[rev-vdW-DF2] V13Pd3 [Amm2]: density of states within about 0.4 eV of the Fermi level = 1.064 states/eV per atom
[r²SCAN] K2Li2RhO4 [C2/m], selenium substituting for oxygen (3-fold site), substituted fraction x = 1/16: substitution energy = 2.79 eV
[MACE-MPA-0 (machine-learned potential)] Ga7N2P5 [I-4m2]: elastic constant C44 = 52.24 GPa, Poisson's ratio (Hill average) = 0.295, Vickers hardness (empirical estimate) = 6.194 GPa
[HSE06+D3(BJ)] HfPt4S4Se6 [Cm], freestanding sheet, 2L (remark: doubtful): ionization energy = 5.84 eV